Calculated properties

β-gallium sesquioxide, Li atom occupying a Ga lattice site next to a Cl atom occupying an O lattice site, charge 0, spin 1/2, on the Ga site with 4 O at a mean 1.84 Å and the O site with 3 Ga at a mean 1.91 Å, about C1 symmetry, nucleus: Ga with 4 O at 1.83 to 1.86 Å, 3.22 Å from the atom with the most spin by PBEsol on HSE06 geometries (remark: the sign means little, as η is near 1) => quadrupole coupling eQVzz/h of ⁶⁹Ga 15.9 MHz
wurtzite GaN (P63mc), K on Ga's site, charge 0, spin 1, about Cs symmetry, nucleus: Ga with 4 N at 1.93 to 1.94 Å, 1.94 Å from the atom with the most spin, mean of 2 alike by DD-PBE0 on HSE06 geometries => quadrupole coupling eQVzz/h of ⁶⁹Ga 17.5 MHz, net spin on the atom (in its Voronoi cell) -0.007 electrons